Calculations on MoPt3 (Pmmn) (+1.6% biaxial strain in the (100) plane) with OFR2 yield a volume of 15 Å³/atom.

With DFT-PBEsol, we obtain for ordered Ba$_{0.5}$Ca$_{0.5}$BiO$_{2}$I (Amm2, #38) (+2% (001) biaxial strain) a volume of 23 Å³/atom.

With DFT-PBEsol, we obtain for AlTlS$_{2}$ (I4/mcm, #140) a volume of 24 Å³/atom.

Calculations on Rh$_{6}$AlHf$_{2}$Sc$_{3}$ (Immm, #71) with DFT-PBEsol yield a volume of 16 Å³/atom.